formula & space group & method & result \\
\hline
Cl8NaNi2Rb & R-3 & r2SCAN+U+rVV10 & size of the Na NMR quadrupolar coupling CQ 0.211 MHz; highest pure quadrupole resonance frequency of sodium 0.105 MHz; EFG tensor eigenvalue Vzz for Ni 0.133 ×10²¹ V/m²; η of the EFG at Ni 0.61; size of the Ni NMR quadrupolar coupling CQ 0.521 MHz; highest pure quadrupole resonance frequency of nickel 0.276 MHz \\
As6CoPd & C2/m & r²SCAN & Co 3d orbital occupancy per atom 7.9; EF-referenced center of mass of the occupied Co 3d partial DOS -2.53 eV; Pd 4d orbital occupancy per atom 9.0; EF-referenced center of mass of the occupied Pd 4d partial DOS -4.63 eV; As 4s orbital occupancy per atom 1.7; EF-referenced center of mass of the occupied As 4s partial DOS -11.62 eV \\
AuS5Y7 & Cmcm & r²SCAN & DOS(EF) (with SOC) 0.50 per eV per atom \\
AuCdYb & Pnma & r²SCAN & heat of formation -0.71 eV/atom \\
Ag3Au & I4/mmm & r²SCAN & heat of formation -0.06 eV/atom \\
CdH4KRb & Cmcm & r2SCAN + spin-orbit coupling & valence-band spin-splitting energy 0.00 meV; spin-splitting parameter α of the valence band 0.00 eV Å; SOC-induced conduction-band spin splitting 0.00 meV; spin-splitting coefficient αCB 0.00 eV Å \\
La5Te6Y & C2/m & r2SCAN+rVV10 & DOS(EF) (with SOC) 0.66 per eV per atom \\
C2Nb3P & P6_3/mmc & r²SCAN & reflectivity at 450 nm 59 %; reflectivity at 550 nm 61 %; reflectivity at 633 nm 61 %; reflectivity at 650 nm 61 % \\